When the EI fragmentation of gaseous Se(OH) to Se⁺ (Se(OH) + e⁻ → Se⁺ + OH + 2e⁻) is calculated with r²SCAN-D4//ωB97X-D3(BJ) (remark: not checked against measurements), the thermodynamic threshold (T = 0 K) is 12.63 eV.

We ran CCSD(T)//ωB97X-D3(BJ) on the gas-phase dissociative ionization e⁻ + IrMe(CO) → IrMe⁺ + CO + 2 e⁻ (remark: not checked against measurements; a large triples correction; includes a large, rough spin-orbit shift) and found that its thermodynamic threshold (T = 0 K) is 10.56 eV.

We ran B2GP-PLYP-D3(BJ)//ωB97X-D3(BJ) on the gas-phase DEA channel HC$_3$N + e⁻ → NCC⁻ + CH (parent molecule: cyanoacetylene) (remark: not checked against measurements) and found that its thermodynamic threshold (T = 0 K) is 6.60 eV.

We ran CCSD(T)//ωB97X-D3(BJ) on the gas-phase dissociative ionization e⁻ + TeH(NMe2) → Te(NMe2)⁺ + H + 2 e⁻ (remark: not checked against measurements) and found that its thermodynamic threshold (T = 0 K) is 9.89 eV.

When the gas-phase dissociative ionization e⁻ + CH3C≡CH → CH2C≡CH⁺ + H + 2 e⁻ (parent molecule: propyne) is calculated with PBE0-D3(BJ)//ωB97X-D3(BJ), the thermodynamic threshold (T = 0 K) is 12.45 eV.

We ran ωB97M-V//ωB97X-D3(BJ) on the gas-phase dissociative electron attachment e⁻ + ZrCl2(OH)2 → ZrCl2(OH)⁻ + OH (remark: not checked against measurements) and found that its thermodynamic threshold (T = 0 K) is 4.37 eV.

We ran PBE0-D3(BJ)//ωB97X-D3(BJ) on the gas-phase dissociative electron attachment e⁻ + CoCp(PH3) → Co(PH3)⁻ (rearranged) + Cp (remark: not checked against measurements) and found that its thermodynamic threshold (T = 0 K) is 2.69 eV.

When the gas-phase DEA reaction e⁻ + CoS → Co⁻ + S is calculated with r²SCAN-D4//ωB97X-D3(BJ) (remark: not checked against measurements), the thermodynamic threshold (T = 0 K) is 3.04 eV.

We ran B2GP-PLYP-D3(BJ)//ωB97X-D3(BJ) on the gas-phase dissociative ionization e⁻ + Si(NiPr2) → Si⁺ + NiPr2 + 2 e⁻ (remark: not checked against measurements) and found that its thermodynamic threshold (T = 0 K) is 11.89 eV.

We ran CCSD(T)//ωB97X-D3(BJ) on the dipolar dissociation (DD) channel e⁻ + MoO$_2$H → H⁻ + [MoO$_2$]⁺ + e⁻ (gas phase) (remark: not checked against measurements; some of this molecule's thresholds have a large triples correction) and found that its thermodynamic threshold (T = 0 K) is 10.80 eV.

We ran CCSD(T)//ωB97X-D3(BJ) on F⁺ fragment ion production via e⁻ + AlOF$_2$ → AlOF + F⁺ + 2e⁻ in the gas phase (remark: not checked against measurements) and found that its thermodynamic threshold (T = 0 K) is 22.26 eV.

When the ion-pair process e⁻ + ZnCl(NSi$_2$H$_6$)(g) → ZnCl⁻(g) + NSi$_2$H$_6$⁺(g, rearranged) + e⁻ is calculated with B2GP-PLYP-D3(BJ)//ωB97X-D3(BJ) (remark: not checked against measurements), the thermodynamic threshold (T = 0 K) is 7.54 eV.

When the process e⁻ + YCl$_2$(SH) → YCl$_2$ + SH⁻ (dissociative attachment, gas phase) is calculated with PBE0-D3(BJ)//ωB97X-D3(BJ) (remark: not checked against measurements), the thermodynamic threshold (T = 0 K) is 1.79 eV.

We ran PBE0-D3(BJ)//ωB97X-D3(BJ) on the gas-phase dissociative ionization e⁻ + S(OH)(OiPr) → S(OH) + OiPr⁺ (rearranged) + 2 e⁻ (remark: not checked against measurements) and found that its thermodynamic threshold (T = 0 K) is 8.33 eV.

We ran ωB97M-V//ωB97X-D3(BJ) on the gas-phase dissociative ionization e⁻ + Hf(NMe2)(OH) → Hf(OH) + NMe2⁺ + 2 e⁻ (remark: not checked against measurements; a ground state's spin is unsure; the ion is taken intact, though it has a lower isomer) and found that its thermodynamic threshold (T = 0 K) is 12.67 eV.

When the gas-phase ion-pair formation e⁻ + Zr(NCO)(OMe)3 → Zr(OMe)3⁺ + NCO⁻ + e⁻ is calculated with B2GP-PLYP-D3(BJ)//ωB97X-D3(BJ) (remark: not checked against measurements), the thermodynamic threshold (T = 0 K) is 7.64 eV.